Q: What does DFT (r2SCAN) give for a Zn atom (bonded to 4 O; 2.27 Å from the defect) at an O vacancy holding one H (charge +1; as H on metal; the missing O was bonded to 2 In and 2 Zn; nearest metals In at 2.0 Å, Zn at 2.2 Å, In at 2.2 Å, Zn at 2.3 Å and Ga at 3.4 Å) in low-density amorphous InGaZnO₄ (5.24 g/cm³) (remark: such values missed their lab check; a learned potential made the glass)?
A: The ⁶⁷Zn NQCC (C_Q) is -33.8 MHz and the quadrupolar asymmetry is 0.83.

Task: estimate the HSE06 on r2SCAN geometries result for a Zn atom (bonded to 4 O; 2.29 Å from the defect) at interstitial H (charge +1; as a hydroxyl; nearest metals Zn at 2.3 Å, Ga at 2.4 Å, Ga at 2.7 Å, Zn at 2.9 Å and Zn at 3.1 Å) in a-InGaZnO (In:Ga:Zn = 1:1:2) (remark: such values missed their lab check; a learned potential made the glass; includes a lasting rearrangement of the glass).
Answer: ⁶⁷Zn NQCC (C_Q) -18.1 MHz

Q: What does r2SCAN with semicore states give for a Zn atom (bonded to 4 O at 1.90 to 2.31 Å) in a-InGaZnO (In:Ga:Zn = 1:3:2) (pristine structure from quench run 3) (remark: such values missed their lab check; a learned potential made the glass)?
A: The ⁶⁷Zn NQCC (C_Q) is 51.8 MHz.

Task: estimate the HSE06 on r2SCAN geometries result for a Zn atom (bonded to 4 O; 3.24 Å from the defect) at an O vacancy (charge +2; the missing O was bonded to 2 In and 2 Zn; nearest metals Zn at 2.3 Å, In at 2.5 Å, In at 2.7 Å, Zn at 3.1 Å and Zn at 3.2 Å) in amorphous In-Zn-O with In:Zn = 1:1 (remark: such values missed their lab check; a learned potential made the glass).
Answer: ⁶⁷Zn NQCC (C_Q) 30.5 MHz

Task: estimate the r2SCAN with semicore states result for a Zn atom (bonded to 4 O at 1.95 to 2.20 Å) in a-InGaZnO (In:Ga:Zn = 2:1:2) (pristine structure from quench run 3) (remark: such values missed their lab check; a learned potential made the glass).
Answer: ⁶⁷Zn NQCC (C_Q) 28.9 MHz

Q: What does LAK on r2SCAN geometries give for a Zn atom (bonded to 3 O and 1 H; to 4 O without the defect; 1.72 Å from the defect) at an O vacancy holding one H (charge -1; as H on metal; the missing O was bonded to 1 In and 2 Zn; nearest metals Zn at 1.9 Å, Zn at 1.9 Å, In at 2.5 Å, Zn at 3.0 Å and Ga at 3.1 Å) in amorphous In-Ga-Zn oxide (In:Ga:Zn = 1:1:4) (remark: such values missed their lab check; a learned potential made the glass; metals trap two of the electrons, and in HSE06 such forms are almost never as stable as charge +1; includes a lasting rearrangement of the glass; the sign means little, as η is near 1)?
A: The ⁶⁷Zn NQCC (C_Q) is 15.1 MHz.

Q: What does LAK on r2SCAN geometries give for a Zn atom (bonded to 4 O; 2.64 Å from the defect) (the lower in coupling of 2 such) at interstitial H (charge +1; as a hydroxyl; nearest metals Zn at 2.5 Å, Zn at 2.5 Å, Zn at 2.6 Å, Zn at 2.6 Å and Zn at 2.6 Å) in amorphous In-Zn oxide (In:Zn = 1:3) (remark: such values missed their lab check; a learned potential made the glass; includes a lasting rearrangement of the glass)?
A: The ⁶⁷Zn NQCC (C_Q) is -26.8 MHz.

Task: estimate the DFT (r2SCAN) result for a Zn atom (bonded to 5 O at 1.87 to 2.23 Å) in amorphous In-Ga-Zn oxide (In:Ga:Zn = 1:3:6) (defect-free, quenched sample 1) (remark: such values missed their lab check; a learned potential made the glass).
Answer: ⁶⁷Zn NQCC (C_Q) -22.5 MHz and quadrupolar asymmetry 0.37

Task: estimate the LAK on r2SCAN geometries result for a Zn atom (bonded to 4 O; 2.69 Å from the defect) at an O vacancy (charge +2; the missing O was bonded to 3 In and 1 Zn; nearest metals In at 2.3 Å, In at 2.7 Å, Zn at 2.7 Å, In at 2.8 Å and In at 3.4 Å) in a-InGaZnO (In:Ga:Zn = 5:1:3) (remark: such values missed their lab check; a learned potential made the glass; includes a lasting rearrangement of the glass; the sign means little, as η is near 1).
Answer: ⁶⁷Zn NQCC (C_Q) -23.3 MHz

Q: What does HSE06 on r2SCAN geometries give for a Zn atom (bonded to 4 O and 1 H; to 5 O without the defect; 1.99 Å from the defect) at an O vacancy holding one H (charge -1; as H on metal; the missing O was bonded to 2 In and 1 Zn; nearest metals In at 2.0 Å, Zn at 2.3 Å, In at 2.5 Å, Ga at 2.8 Å and Ga at 3.4 Å) in a-InGaZnO (In:Ga:Zn = 3:2:1) (remark: such values missed their lab check; a learned potential made the glass; it may ionize in a larger cell; metals trap two of the electrons, and in HSE06 such forms are almost never as stable as charge +1)?
A: The ⁶⁷Zn NQCC (C_Q) is 22.6 MHz.

Q: What does LAK on r2SCAN geometries give for a Zn atom (bonded to 4 O; 2.10 Å from the defect) at an O vacancy (charge +2; the missing O was bonded to 1 In, 1 Ga and 1 Zn; nearest metals Zn at 2.1 Å, Ga at 2.4 Å, In at 2.5 Å, In at 3.0 Å and Zn at 3.0 Å) in amorphous In-Ga-Zn oxide (In:Ga:Zn = 4:2:3) (remark: such values missed their lab check; a learned potential made the glass)?
A: The ⁶⁷Zn NQCC (C_Q) is -22.8 MHz.

Q: What does DFT (r2SCAN) give for a Zn atom (bonded to 4 O; 3.67 Å from the defect) at an O vacancy holding two H (charge +2; as one H on metal and a hydroxyl; the missing O was bonded to 1 In, 1 Ga and 2 Zn; nearest metals Zn at 1.7 Å, Ga at 2.0 Å, Zn at 2.1 Å, In at 3.0 Å and Ga at 3.4 Å) in a-InGaZnO (In:Ga:Zn = 3:1:2) (remark: such values missed their lab check; a learned potential made the glass; includes a lasting rearrangement of the glass; the sign means little, as η is near 1)?
A: The ⁶⁷Zn NQCC (C_Q) is 18.6 MHz and the quadrupolar asymmetry is 0.99.